Computed values

| crystal | system | method | remark | shortest O–Hf bond length [angstrom] | longest O–Hf bond length [angstrom] | surface–adsorbate O–Al bond length [angstrom] |
|---|---|---|---|---|---|---|
| HfO₂(001) (monoclinic, hydroxylated, bridging OH at 7.6 nm⁻²) | surface O atom (bonded to 2 Hf, and to Al of the adsorbate; 0.2 Å below the adsorbate-free surface's top heavy atom) beside the adsorbed product of the step O-H* + AlMe2Cl → O-AlMeCl* + CH4, surface concentration Γ = 0.95 nm⁻² | r²SCAN+rVV10 | the product may have lower forms | 2.04 | 2.15 | 1.83 |